crystal & symmetry & system & functional & specific surface energy [J m⁻²] \\
\hline
HgBi$_{2}$ & P-3m1 & (10-10) surface plane, 3.9-Å-thick slab & r²SCAN & 0.3 \\